First-principles data

Compound; System; Theory; Remark; Lattice thermal conductivity κL at 300 K with the defect modeled as a massless force-constant perturbation [W/(m·K)]
β-silicon carbide; B interstitial defect, [defect] = 1×10²⁰ cm⁻³, q = +1, ignoring scattering from mobile carriers; HSE06 (partly with r2SCAN force constants) + T-matrix and Boltzmann transport; "the same calculation in r2SCAN missed its lab check on dopants that give free carriers; the defect's scattering is probably a little low; may not be converged in the phonon mesh; from a small supercell, whose images affect the defect strongly"; 328
diamond cubic silicon; Cl interstitial defect, [defect] = 1×10²⁰ cm⁻³, q = +1, ignoring scattering from mobile carriers; PBEsol (partly with r2SCAN force constants) + T-matrix and Boltzmann transport; "the same calculation in r2SCAN missed its lab check on dopants that give free carriers; from a small supercell, whose images affect the defect strongly; rough, as an atom is too loosely held to be harmonic"; 92.3